Calculated properties

When a random distribution of Mo on the Al sublattice of aluminum (Al) in Fm-3m, #225 (2.9 per 100 lattice sites) is calculated with DFT (PBEsol), the density is 3.00 g/cc and the volume change relative to the perfect crystal with the same number of lattice sites (uncertainty at least 0.5 percentage points) is -1.0 %.
We ran harmonic transition-state theory on rev-vdW-DF2 on the reaction SiH₃Cl* → SiH₂Cl* + H* on Co/Si-terminated CoSi(100) precovered with 1.9 (EtCp) per nm² (1.56 nm² cell) (remark: this method missed its lab check on clean surfaces' barriers; it may split as it lands) and found that its base-10 logarithm of the forward reaction rate constant in s⁻¹ at 200 °C is 8.9, its base-10 logarithm of the forward reaction rate constant in s⁻¹ at 300 °C is 9.8 and its base-10 logarithm of the forward reaction rate constant in s⁻¹ at 400 °C is 10.3.
We ran ωB97M-V/SMD//B3LYP-D4 on the transition state in the aqueous cleavage of the Hf-N bond of HfF3-NH2 (a cluster model of the oxidised surface of a nitride of Hf) by water (3 further explicit waters, in pure water, hydrolysis; at this point: Hf-N breaks) and found that its WBI of the Hf–N bond to the leaving group is 0.11, its IAO charge on the central Hf atom is 1.83 e and its q_IAO(leaving N) is -0.84 e.
When an O atom (bonded to 2 Ga and 1 Zn; 3.24 Å from the defect) at interstitial H (charge -1; as H on metal; nearest metals Zn at 1.7 Å, Zn at 1.7 Å, Ga at 2.6 Å, Ga at 3.0 Å and Zn at 3.4 Å) in amorphous ternary oxide containing gallium and zinc in a mole ratio of 1 to 1 is calculated with HSE06 on r2SCAN geometries (remark: such values missed their lab check; a learned potential made the glass; the structure isn't a minimum in HSE06; usually not the lowest form at this charge), the ¹⁷O quadrupolar coupling constant C_Q is 4.50 MHz.